{"compound": "triclinic Cr₅(PO₄)₄", "space_group": "No. 2", "method": "r2SCAN+U", "remark": "the magnetic order is undecided", "total magnetic moment per atom [μB per atom]": 0.16}